Simulation summary

Task: estimate the LC-ωPBE-D3(BJ)/SMD//B3LYP-D4 result for the aqueous reaction H2O2 + GeCl2(OH)(OGeH3) → GeCl2(OH)(OOH) + GeH3(OH) (undissociated molecules at 1 mol/L in pure water, no explicit solvent) (remark: checked against only a few measurements).
Answer: Gibbs free energy change for the reaction at 25 °C 29.2 kJ/mol

Task: estimate the DLPNO-CCSD(T)/CBS//B3LYP-D4 plus ωB97M-V/SMD solvation result for HCl + Sb(OH)2(OSb(OH)2) → SbCl(OH)2 + Sb(OH)3 (in water) (undissociated species, c = 1 mol/L, pure H2O as implicit solvent only) (remark: checked against only a few measurements).
Answer: Gibbs free energy change for the reaction at 25 °C -49.4 kJ/mol

Task: estimate the LC-ωPBE-D3(BJ)/SMD//B3LYP-D4 result for the aqueous reaction with reactants Si(CH3)3(NHSiH3) and H2O and products Si(OH)(CH3)3 and SiH3(NH2) (undissociated species, c = 1 mol/L, pure H2O as implicit solvent only) (remark: checked against only a few measurements).
Answer: Gibbs free energy change for the reaction at 25 °C -34.5 kJ/mol

Q: What does DLPNO-CCSD(T)/CBS//B3LYP-D4 plus ωB97M-V/SMD solvation give for the reaction HF + In(OH)2(NHIn(OH)2(H2O))(H2O) → In(OH)2(NH2)(H2O) + InF(OH)2(H2O) in water (undissociated species, c = 1 mol/L, pure H2O as implicit solvent only) (remark: checked against only a few measurements; the continuum hydrates HF too weakly)?
A: The Gibbs free energy change for the reaction at 25 °C is -46.6 kJ/mol.

Q: What does PBE0-D3(BJ)/SMD//B3LYP-D4 give for the aqueous reaction H2O + Hf(OH)3(OAl(OH)2(H2O)) → Al(OH)3(H2O) + Hf(OH)4 (undissociated molecules at 1 mol/L in pure water, no explicit solvent) (remark: checked against only a few measurements)?
A: The Gibbs free energy change for the reaction at 25 °C is 16.4 kJ/mol.

Q: What does ωB97M-V/C-PCM//B3LYP-D4 give for the aqueous reaction with reactants NH2OH and SiH2(SiH3)2 and products SiH2(ONH2)(SiH3) and SiH4 (undissociated species, c = 1 mol/L, pure H2O as implicit solvent only) (remark: checked against only a few measurements)?
A: The Gibbs free energy change for the reaction at 25 °C is -65.2 kJ/mol.

Task: estimate the ωB97M-V/C-PCM//B3LYP-D4 result for the aqueous reaction with reactants H2O2 and Ge(OH)3(OGeH3) and products Ge(OH)3(OOH) and GeH3(OH) (undissociated species, c = 1 mol/L, pure H2O as implicit solvent only) (remark: checked against only a few measurements).
Answer: Gibbs free energy change for the reaction at 25 °C 20.9 kJ/mol

Task: estimate the r2SCAN-D4/SMD//B3LYP-D4 result for the aqueous reaction with reactants HF and Si(OH)3(OSiH3) and products SiH3(OH) and SiF(OH)3 (undissociated species, c = 1 mol/L, pure H2O as implicit solvent only) (remark: checked against only a few measurements; the continuum hydrates HF too weakly).
Answer: Gibbs free energy change for the reaction at 25 °C -32.4 kJ/mol